Calculated properties

Compound	Case	Functional	Remark	¹⁷O C_Q [MHz]	Asymmetry η_Q of the quadrupole coupling tensor
a-InGaZnO4 at a low density of 4.75 g/cm³	O atom (bonded to 2 In and 1 Zn; 2.16 Å from the defect) at interstitial H (charge +1; as a hydroxyl; nearest metals Ga at 2.4 Å, In at 2.7 Å, Zn at 2.9 Å, In at 2.9 Å and Zn at 3.2 Å)	DFT (r2SCAN)	such values missed their lab check; a learned potential made the glass	-3.49	0.82